Simulation summary

Task: estimate the r2SCAN on HSE06 geometries result for Si on N's site in wurtzite GaN in P63mc (charge 0, spin 1/2, about C1 symmetry, nucleus: Ga with 4 N at 1.92 to 1.95 Å, 5.0 Å from the atom with the most spin).
Answer: ⁶⁹Ga quadrupole coupling constant -7.21 MHz and spin density integrated over the atom's Voronoi cell 0.006 electrons